According to r2SCAN+D3(BJ), RaPdO3 (P63mc) has an average electron effective mass of 1.17 m₀.